First-principles data

[r2SCAN] Si in Fd-3m, No. 227, periodically ordered alloy containing 1 Pb_Si per 16 Si lattice sites, neutral Si15Pb supercell, space group F-43m, uniaxial tension along [111], all other stress components relaxed: shortest Si-Si distance (among the unstrained crystal's neighbours, at the highest stress) = 2.37 Å, longest Si-Si distance (among the unstrained crystal's neighbours, at the highest stress) = 2.88 Å, shortest Si-Pb distance (among the unstrained crystal's neighbours, at the highest stress) = 2.64 Å, longest Si-Pb distance (among the unstrained crystal's neighbours, at the highest stress) = 2.80 Å